{"compound": "CH2C(CH)O adsorbed on Ru(10-11)", "method": "rev-vdW-DF2", "shortest C–Ru bond length between adsorbate and surface [Å]": 2.10, "shortest O–Ru bond length between adsorbate and surface [Å]": 2.06, "longest C-H bond length in the adsorbate [Å]": 1.10, "longest carbon-carbon bond length in the adsorbate [Å]": 1.46, "C–O bond length in the adsorbate [Å]": 1.37}
{"compound": "slab model of the tetragonal ZrO₂ (001) surface (P42/nmc, free-standing, 6 cation layers)", "system": "hkl in the 3.6 × 3.6 × 5.2 Å cell setting, 1 H₂O/26 Å² adsorbed on each face", "method": "PBEsol on r²SCAN+rVV10 geometries", "remark": "the same calculation in r2SCAN+rVV10 missed its lab check; the film left that phase as it relaxed, and what it became depends on the search", "total-energy change on adsorption per H₂O added to the pristine slab (negative if stabilizing) [eV]": -1.816}
{"compound": "CoAl", "space_group": "Pm-3m", "system": "free-standing 1.2 nm thick (110) film, 6 atomic layers, with 8.9 N atoms/nm² adsorbed in an ordered layer on the top face, 300 K, current along [1-10]", "method": "RPBE on rescaled PBEsol geometries", "remark": "not checked against measurements", "G_ball/W (ΔE_F = -0.2 eV) [G₀/nm]": 6.27, "G_ball/W (ΔE_F = -0.1 eV) [G₀/nm]": 5.69, "G_ball/W (ΔE_F = +0.1 eV) [G₀/nm]": 5.82, "G_ball/W (ΔE_F = +0.2 eV) [G₀/nm]": 7.42}
{"compound": "4H-SiC", "space_group": "P63mc", "system": "Cu on Si's site, 4H polytype, charge +1, spin 1, on the hexagonal site of Si, about C1 symmetry, nucleus: Si with 4 C at 1.87 to 1.89 Å, 1.87 Å from the atom with the most spin", "method": "DD-PBE0 on HSE06 geometries", "remark": "the isotropic part lacks core polarization", "A_iso(²⁹Si) [MHz]": 7.87, "²⁹Si anisotropic hyperfine parameter b (with A∥ = a + 2b) [MHz]": -0.39}